Within r2SCAN+U+rVV10, Mn(NH$_2$SO$_3$)$_2$·4H$_2$O [P2$_1$/c] is found to have an effective mass of electrons of 0.50 m0.

elpasolite K$_2$NaAlH$_6$ was studied in r2SCAN meta-GGA, where its effective mass of electrons equals 0.41 m0.

K3TaPoSe3 [R3m] was studied in r2SCAN+rVV10, where its effective mass of electrons equals 1.40 m0.

Within r2SCAN meta-GGA, Ba1 Cu1 F6 Na1 [P312] is found to have an effective mass of electrons of 35.00 m0.

Ce1 Li5 Te4 [Immm] was studied in r2SCAN+rVV10, where its effective mass of electrons equals 16.00 m0.

Tl4OsO5 [I4] was studied in r2SCAN+rVV10, where its effective mass of electrons equals 1.30 m0.

Within r2SCAN+U, Mn1 O6 P2 [C2/c] is found to have an effective mass of electrons of 0.52 m0.

Bi1 Ca4 N1 Se1 [Cmcm] was studied in r2SCAN+rVV10, where its effective mass of electrons equals 0.38 m0.

Within r2SCAN+rVV10, Ce1 Na3 Np2 Se6 [C2/m] is found to have an effective mass of electrons of 0.59 m0.

K1 S1 Sb1 Se1 [P-1] was studied in r2SCAN+rVV10, where its effective mass of electrons equals 0.40 m0.

Within r2SCAN+rVV10, Cd1 Cs1 P1 [P4/nmm] is found to have an effective mass of electrons of 0.29 m0.

Bi1 In3 S4 [Cc] was studied in r2SCAN+rVV10, where its effective mass of electrons equals 0.25 m0.